Simulation summary

formula, space group, case, functional, remark, HSE06-calculated migration energy Em of Cu_i along the easiest route [eV]
orthorhombic perovskite ScVO3, -, -, "HSE06 (on a learned potential's structures, which DFT didn't relax again where its forces were small, with any size correction from that potential's own relaxations, and in HSE06's lattice)", -, 0.34
FeIn2CrO6, R3, "ion: Cu, by: interstitial, directions: 1", "HSE06 (on a learned potential's structures, which DFT didn't relax again where its forces were small, with any size correction from that potential's own relaxations, and in HSE06's lattice)", -, 2.24
cubic BaTa2O6, Fm-3m, "ion: Cu, by: interstitial, directions: 1", "HSE06 (on a learned potential's structures, which DFT didn't relax again where its forces were small, with any size correction from that potential's own relaxations, and in HSE06's lattice)", -, 4.45
Mg3Sc2O6, C2/m, "ion: Cu, by: interstitial, directions: 1", "HSE06 (on a learned potential's structures, which DFT didn't relax again where its forces were small, with any size correction from that potential's own relaxations, and in HSE06's lattice)", here with no correction for the supercell's size, 4.77